DFT results

transition-state theory on r²SCAN-D4//ωB97M-V gives the gas-phase reaction GeH3(iPr) → GeH4 + propene (remark: not checked against measurements) a common logarithm of the unimolecular rate coefficient in the high-pressure limit (s⁻¹), 200 °C of -28.4, a common logarithm of the unimolecular rate coefficient in the high-pressure limit (s⁻¹), 300 °C of -21.1 and a common logarithm of the unimolecular rate coefficient in the high-pressure limit (s⁻¹), 400 °C of -15.9.
transition-state theory on CCSD(T)//PBE0-D3(BJ) gives the gas-phase reaction SiMe2(OMe)2 → SiHMe2(OMe) + HCHO (remark: not checked against measurements) a common logarithm of the unimolecular rate coefficient in the high-pressure limit (s⁻¹), 200 °C of -21.4, a common logarithm of the unimolecular rate coefficient in the high-pressure limit (s⁻¹), 300 °C of -15.4 and a common logarithm of the unimolecular rate coefficient in the high-pressure limit (s⁻¹), 400 °C of -11.2.